formula	system	functional	remark	result
amorphous-phase InGaZnO4	O atom (bonded to 1 Ga and 2 Zn; 3.66 Å from the defect) at interstitial H (charge -1; as a hydroxyl; nearest metals Ga at 2.2 Å, Zn at 2.3 Å, Ga at 2.7 Å, Ga at 2.7 Å and In at 3.0 Å)	DFT (r2SCAN)	such values missed their lab check; a learned potential made the glass; metals trap two of the electrons, and in HSE06 such forms are almost never as stable as charge +1	nuclear quadrupole coupling constant C_Q of ¹⁷O -3.24 MHz; EFG tensor asymmetry 0.72
amorphous In-Ga-Zn oxide (In:Ga:Zn = 1:3:2)	O atom (bonded to 1 In and 2 Zn; 3.81 Å from the defect) at an O vacancy holding one H (charge +1; as H on metal; the missing O was bonded to 2 Ga and 1 Zn; nearest metals Ga at 1.9 Å, Zn at 1.9 Å, Ga at 2.4 Å, Ga at 3.7 Å and Zn at 3.9 Å)	DFT (r2SCAN)	such values missed their lab check; a learned potential made the glass	nuclear quadrupole coupling constant C_Q of ¹⁷O 4.28 MHz; EFG tensor asymmetry 0.34
amorphous In2O3	O atom (bonded to 4 In; 3.79 Å from the defect) (the lower in coupling of 2 such) at an O vacancy holding two H (charge 0; as two H on metals; the missing O was bonded to 4 In; nearest metals In at 2.0 Å, In at 2.2 Å, In at 2.3 Å, In at 2.6 Å and In at 3.7 Å)	LAK on r2SCAN geometries	such values missed their lab check; a learned potential made the glass	nuclear quadrupole coupling constant C_Q of ¹⁷O -2.02 MHz
amorphous In-Ga-Zn oxide (In:Ga:Zn = 2:1:1)	O atom (bonded to 1 In, 2 Ga and 1 Zn at 1.91 to 2.62 Å), defect-free, quenched sample 6	HSE06 on r2SCAN geometries	such values missed their lab check; a learned potential made the glass	nuclear quadrupole coupling constant C_Q of ¹⁷O 2.94 MHz
amorphous In-Zn oxide (In:Zn = 1:3)	O atom (bonded to 2 In and 2 Zn at 1.98 to 2.17 Å), defect-free, quenched sample 4	r2SCAN with semicore states	such values missed their lab check; a learned potential made the glass	nuclear quadrupole coupling constant C_Q of ¹⁷O -1.13 MHz
amorphous-phase Ga2O3	O atom (bonded to 3 Ga at 1.83 to 1.91 Å) (the lower in coupling of 2 such), non-defective cell, melt-quench realization 2	r2SCAN with semicore states	such values missed their lab check; a learned potential made the glass	nuclear quadrupole coupling constant C_Q of ¹⁷O 5.61 MHz
amorphous In-Ga-Zn-O (In:Ga:Zn = 4:1:1)	O atom (bonded to 3 In and 1 Ga; 3.52 Å from the defect) at interstitial H (charge -1; as H on metal; nearest metals Zn at 1.8 Å, In at 1.8 Å, In at 2.8 Å, Ga at 2.9 Å and In at 3.0 Å)	DFT (r2SCAN)	such values missed their lab check; a learned potential made the glass; usually not the lowest form at this charge	nuclear quadrupole coupling constant C_Q of ¹⁷O 3.99 MHz; EFG tensor asymmetry 0.32
amorphous In-Ga-Zn-O (In:Ga:Zn = 1:1:2)	O atom (bonded to 1 In, 1 Ga and 2 Zn; 3.73 Å from the defect) at interstitial H (charge -1; as H on metal; nearest metals Zn at 1.7 Å, Zn at 1.7 Å, Ga at 2.5 Å, Zn at 3.0 Å and Ga at 3.2 Å)	LAK on r2SCAN geometries	such values missed their lab check; a learned potential made the glass; usually not the lowest form at this charge; the sign means little, as η is near 1	nuclear quadrupole coupling constant C_Q of ¹⁷O 4.09 MHz
amorphous In-Ga-Zn-O (In:Ga:Zn = 2:2:1)	O atom (bonded to 2 In, 1 Ga and 1 Zn at 1.90 to 2.36 Å), non-defective cell, melt-quench realization 3	DFT (r2SCAN)	such values missed their lab check; a learned potential made the glass	nuclear quadrupole coupling constant C_Q of ¹⁷O -1.63 MHz; EFG tensor asymmetry 0.87
amorphous In-Ga-Zn-O (In:Ga:Zn = 1:1:4)	O atom (bonded to 1 In, 2 Ga and 1 Zn; 2.97 Å from the defect) at an O vacancy (charge +2; the missing O was bonded to 1 In and 3 Zn; nearest metals In at 1.6 Å, Zn at 2.5 Å, Zn at 2.5 Å, Zn at 2.7 Å and Ga at 3.0 Å)	HSE06 on r2SCAN geometries	such values missed their lab check; a learned potential made the glass; the sign means little, as η is near 1	nuclear quadrupole coupling constant C_Q of ¹⁷O -2.43 MHz
amorphous In-Ga-Zn-O (In:Ga:Zn = 4:2:3)	O atom (bonded to 2 In and 2 Zn; 2.92 Å from the defect) at an O vacancy holding one H (charge +1; as H on metal; the missing O was bonded to 3 In and 1 Zn; nearest metals In at 2.1 Å, In at 2.3 Å, Zn at 2.4 Å, In at 2.7 Å and Zn at 3.1 Å)	LAK on r2SCAN geometries	such values missed their lab check; a learned potential made the glass	nuclear quadrupole coupling constant C_Q of ¹⁷O -3.28 MHz
amorphous In-Ga-Zn-O (In:Ga:Zn = 3:1:1)	O atom (bonded to 2 In, 1 Ga and 1 Zn; 3.49 Å from the defect) at an O vacancy holding two H (charge +2; as one H on metal and a hydroxyl; the missing O was bonded to 3 In; nearest metals In at 1.8 Å, In at 2.5 Å, In at 2.7 Å, Zn at 3.3 Å and In at 3.5 Å)	HSE06 on r2SCAN geometries	such values missed their lab check; a learned potential made the glass; the sign means little, as η is near 1	nuclear quadrupole coupling constant C_Q of ¹⁷O 2.48 MHz
amorphous In-Ga-Zn-O (In:Ga:Zn = 2:1:2)	O atom (bonded to 1 In, 1 Ga and 2 Zn at 1.97 to 2.19 Å), non-defective cell, melt-quench realization 3	LAK on r2SCAN geometries	such values missed their lab check; a learned potential made the glass	nuclear quadrupole coupling constant C_Q of ¹⁷O 3.50 MHz
amorphous In-Ga-Zn oxide (In:Ga:Zn = 1:4:1)	O atom (bonded to 4 Ga; 2.84 Å from the defect) at interstitial H (charge -1; as a hydroxyl; nearest metals Ga at 2.6 Å, In at 2.7 Å, In at 2.8 Å, In at 2.9 Å and Zn at 2.9 Å)	HSE06 on r2SCAN geometries	such values missed their lab check; a learned potential made the glass; metals trap two of the electrons, and in HSE06 such forms are almost never as stable as charge +1; includes a lasting rearrangement of the glass	nuclear quadrupole coupling constant C_Q of ¹⁷O 4.24 MHz
amorphous In-Ga-Zn-O (In:Ga:Zn = 1:2:1)	O atom (bonded to 2 In and 2 Ga; 3.22 Å from the defect) at interstitial H (charge -1; as a hydroxyl; nearest metals Ga at 2.4 Å, In at 2.5 Å, Ga at 2.8 Å, Ga at 2.9 Å and In at 3.0 Å)	LAK on r2SCAN geometries	such values missed their lab check; a learned potential made the glass; it may ionize in a larger cell; metals trap two of the electrons, and in HSE06 such forms are almost never as stable as charge +1; includes a lasting rearrangement of the glass	nuclear quadrupole coupling constant C_Q of ¹⁷O -2.21 MHz
amorphous In-Ga-Zn oxide (In:Ga:Zn = 2:3:1)	O atom (bonded to 1 In, 1 Ga and 2 Zn; to 1 In, 1 Ga and 1 Zn without the defect; 2.85 Å from the defect) at an O vacancy (charge +2; the missing O was bonded to 2 Ga and 1 Zn; nearest metals Zn at 1.6 Å, Ga at 2.4 Å, Ga at 2.7 Å, Zn at 3.5 Å and Ga at 3.5 Å)	DFT (r2SCAN)	such values missed their lab check; a learned potential made the glass	nuclear quadrupole coupling constant C_Q of ¹⁷O -1.46 MHz; EFG tensor asymmetry 0.65
amorphous oxide of In and Ga in the atomic ratio 1:5	O atom (bonded to 1 In and 2 Ga; 2.71 Å from the defect) at an O vacancy holding two H (charge 0; as two H on metals; the missing O was bonded to 1 In and 3 Ga; nearest metals Ga at 2.1 Å, Ga at 2.1 Å, In at 2.3 Å, Ga at 2.8 Å and In at 3.5 Å)	LAK on r2SCAN geometries	such values missed their lab check; a learned potential made the glass	nuclear quadrupole coupling constant C_Q of ¹⁷O 5.82 MHz